* Fe2CoPd (space group P4/mmm), (001) plane strained biaxially by -1.5%, remaining dimensions unchanged: PBE density of states within about 0.2 eV of the Fermi level 0.783 states/eV per atom, mean Fermi velocity 3.260 10⁵ m/s, spin polarisation near the Fermi level -61.69 %, largest spin moment on one atom 2.778 μB
* ReSSe (space group P63mc): PBE+D3(BJ) density of states within about 0.2 eV of the Fermi level 0.720 states/eV per atom, shear modulus (Hill average) 34.35 GPa, Young's modulus (Hill average) 85.62 GPa, elastic constant C11 145.2 GPa, elastic constant C12 9.99 GPa, elastic constant C13 37.02 GPa
* B2 CoAl (space group Pm-3m), on the lattice of CoFe: PBE density of states within about 0.2 eV of the Fermi level 0.438 states/eV per atom, mean Fermi velocity 3.117 10⁵ m/s, largest spin moment on one atom 0.000 μB
* HfTiVTe6 (space group P3m1), at the lattice parameters of HfZrVTe6: optB88-vdW density of states within about 0.2 eV of the Fermi level 0.534 states/eV per atom, spin polarisation near the Fermi level 42.02 %, largest spin moment on one atom 1.597 μB
* B2 CoFe (space group Pm-3m): r²SCAN+rVV10 density of states within about 0.2 eV of the Fermi level 0.348 states/eV per atom, mean Fermi velocity 6.588 10⁵ m/s, spin polarisation near the Fermi level -25.36 %, largest spin moment on one atom 3.018 μB; vs experiment: ordered moment = 3.05 μB (ordered CsCl type, for Fe, approximate)
* In2GaNAs2 (space group P3m1): PBE+D3(BJ) density of states within about 0.2 eV of the Fermi level 0.112 states/eV per atom
* Au3PTe4 (space group I-42m), at the lattice parameters of Cu3PTe4: PBEsol density of states within about 0.2 eV of the Fermi level 0.188 states/eV per atom
* diamond-cubic germanium (space group Fd-3m): PBE density of states within about 0.2 eV of the Fermi level 0.026 states/eV per atom
* Co3NiSi4 (space group R3): optB88-vdW density of states within about 0.2 eV of the Fermi level 0.384 states/eV per atom
* Sr2HfRuO6 (space group I4/m), biaxially strained by -2% in the (100) plane: PBEsol density of states within about 0.2 eV of the Fermi level 0.265 states/eV per atom, spin polarisation near the Fermi level -86.26 %, largest spin moment on one atom 1.374 μB, energy relative to the unstrained cell 11.46 meV/atom, mean in-plane stress, positive in tension -7.223 GPa
* TiTaNbN3 (space group Imm2), biaxially strained by +3.6% in the (010) plane: rSCAN density of states within about 0.2 eV of the Fermi level 0.313 states/eV per atom
* H2InTiO4 (space group Pm), at the lattice parameters of H2InCrO4: PBE density of states within about 0.2 eV of the Fermi level 0.370 states/eV per atom, spin polarisation near the Fermi level 96.24 %, largest spin moment on one atom 0.829 μB